Crystal; Symmetry; System; Functional; Remark; Result
MgHgZn2Se4; I-42m; -; GW (G0W0@r2SCAN); -; calculated energy band gap 2.12 eV
V2WMoTe8; Pmm2; As substituting for Te (next to 2 Mo and 1 V), 1 in 16; rVV10; doubtful: the average over energy may be far from the value at the Fermi level itself, and can even change the other way; spin polarization ratio near the Fermi energy -12.57 %